Computed values

Zr3TiTa4Si4 (Amm2)
functional: TM
remark: doubtful: it includes the strain energy of another functional's geometry
formation enthalpy: -0.7 eV/atom

orthorhombic SnAlAu2Sr (Imm2)
functional: DFT (PBEsol)
formation enthalpy: -0.6 eV/atom

cubic IrCdLiH6 (F-43m)
functional: DFT (PBEsol)
formation enthalpy: -0.3 eV/atom

Mo3As2P (P-62c)
functional: DFT (PBEsol)
formation enthalpy: -0.4 eV/atom